Compound & Space group & Case & Theory & Remark & Result & expt. \\
\hline
tetragonal La$_{2}$Pd$_{2}$Tl & P4/mbm & - & MACE-MPA-0 (machine-learned potential) & without LO-TO splitting & highest zone-center phonon 119 cm⁻¹ & - \\
orthorhombic PdSiSe & Pca2$_{1}$ & - & HSE12 & - & calculated smallest direct gap 1.031 eV & - \\
monoclinic ZnN$_{6}$ & C2 & +0.8% biaxial strain in the (010) plane & HSE06 & doubtful & electron effective mass 1.49 electron masses & - \\
trigonal TaTi$_{2}$SiC$_{4}$ & P3m1 & - & PBEsol+DMFT & - & largest lasting moment of a d shell in the paramagnet 0.066 μB; largest instantaneous moment of a d shell 1.474 μB; mass enhancement of the quasiparticles 1.037 & - \\
orthorhombic ZrMnNi$_{2}$ & Pmmm & - & SevenNet-l3i5 (machine-learned potential) & not the ground state & formation energy -0.3 eV per atom & - \\
orthorhombic MnWCr$_{4}$ & Pmma & - & PET-OMat-S (machine-learned potential) & - & lowest optical phonon at the zone centre (negative if imaginary) 108.9 cm⁻¹ & - \\
trigonal BaEuIrZn$_{6}$ & P3m1 & on the lattice of BaCaIrZn6 & HSE06 & - & magnetic moment 0.8 μB per atom & - \\
tetragonal OsPd$_{8}$ & I4/mmm & - & PET-OMat-S (machine-learned potential) & - & formation energy 0.1 eV per atom & - \\
monoclinic SiO$_{2}$ (silicon dioxide) & Cc & - & r2SCAN0 & - & calculated band gap 8.5 eV & SiO2 (quartz, P3121): band gap 9.0 eV (approximate) \\
ZrSi & Cmmm & on the lattice of TaSi & optB88-vdW & - & density of states within about 0.2 eV of the Fermi level 0.480 states/eV per atom; mean Fermi velocity 4.682 10⁵ m/s & - \\
L12 FePd3 & Pm-3m & -1.6% uniaxial strain along [110] & HSE06 & - & density of states within about 0.2 eV of the Fermi level 0.327 states/eV per atom; spin polarisation near the Fermi level -52.06 %; largest spin moment on one atom 3.851 μB; energy relative to the unstrained cell 2.035 meV/atom; uniaxial stress, positive in tension -3.194 GPa & unstrained FePd3 (Cu3Au type, Pm-3m): ordered moment 2.72 μB (for Fe, ordered state) \\
BeCd5Te6 & P3m1 & +2.4% biaxial strain in the (11-20) plane & PBEsol & - & hole mass (harmonic mean over directions) 0.190 m_e; energy relative to the unstrained cell 7.751 meV/atom; mean in-plane stress, positive in tension 1.682 GPa & - \\
orthorhombic MoRu$_{3}$Ni$_{2}$ & Amm2 & -1% uniaxial strain along [100] & HISS & doubtful: the k-mesh, or the interpolation on it, may be too coarse & density of states within about 0.2 eV of the Fermi level 0.658 states/eV per atom & - \\
hexagonal IrNi$_{5}$ & P-62m & +1.5% biaxial strain in the (0001) plane & rMS-RPBEl & - & calculated band gap 0.0 eV & - \\
Au6Sn5 & C2/m & - & MACE-MPA-0 (machine-learned potential) & without LO-TO splitting & highest zone-center phonon 139 cm⁻¹ & - \\
orthorhombic KGaOSe & Pmm2 & - & PBEsol & - & formation energy -1.2 eV per atom & - \\
hexagonal YTaN$_{2}$ & P6$_{3}$/mmc & - & SCAN+rVV10 & - & density of states within about 0.4 eV of the Fermi level 0.033 states/eV per atom & - \\
rhombohedral LuGaB$_{2}$O$_{6}$ & R-3 & - & SevenNet-0 (machine-learned potential) & without LO-TO splitting & highest zone-center phonon 1191 cm⁻¹ & - \\
Pb4Sn3S7 & Imm2 & -3% uniaxial strain along [100] & PET-OMat-S (machine-learned potential) & - & energy relative to the unstrained cell 3.757 meV/atom; uniaxial stress, positive in tension -1.508 GPa & - \\
tetragonal TiCoNi & I4mm & at 7.5 GPa & MACE-MPA-0 (machine-learned potential) & - & volume 12 Å³ per atom & - \\
triclinic CsRbLi$_{2}$GeO$_{4}$ & P-1 & on the lattice of CsRbLi2SiO4 & HSE06 & - & calculated band gap 5.8 eV & - \\
Ti3Ru2Mg3 & P-62m & - & r²SCAN & - & formation energy -0.2 eV per atom & - \\
NbMo2PtSe8 & P2/m & - & r2SCAN+rVV10 & - & density of states within about 0.4 eV of the Fermi level 0.598 states/eV per atom & - \\
t-zirconium dioxide & - & +0.75% shear strain between [001] and [110] & HSE06 & - & electron effective mass 0.79 electron masses & - \\
hexagonal V$_{2}$GaC & P6$_{3}$/mmc & +1% biaxial strain in the (0001) plane & HSE06 & - & density of states within about 0.2 eV of the Fermi level 0.420 states/eV per atom; energy relative to the unstrained cell 2.886 meV/atom; mean in-plane stress, positive in tension 3.749 GPa & - \\
monoclinic ZrTi$_{5}$Sn$_{2}$O & Cm & - & HSE06 & - & density of states within about 0.2 eV of the Fermi level 0.573 states/eV per atom & - \\
V2W4C3N3 & P3m1 & - & PET-OMat-S (machine-learned potential) & - & elastic constant C44 171.8 GPa; Poisson's ratio (Hill average) 0.250; longitudinal speed of sound in a polycrystal 7.030 km/s; transverse speed of sound in a polycrystal 4.057 km/s; elastic Debye temperature 621.9 K & - \\
InAl2P2As & P3m1 & - & r²SCAN & - & hole mass (harmonic mean over directions) 0.295 m_e & - \\
tetragonal Y$_{2}$OS$_{2}$ & P4/nmm & - & r2SCAN+D3(BJ) & - & formation energy -2.9 eV per atom & - \\
rhombohedral YWN$_{3}$ & R3c & - & LDA & doubtful: it includes the strain energy of another functional's geometry & formation energy -1.4 eV per atom & - \\
trigonal Ga$_{2}$InPAs$_{2}$ & P3m1 & - & BLYP & doubtful: the gap is so narrow that the bands may be crossed or inverted & calculated band gap 0.1 eV & - \\
orthorhombic Ba$_{3}$Sr$_{3}$Zn$_{2}$CdSn$_{3}$ & Imm2 & - & AM05 & - & calculated band gap 0.0 eV & - \\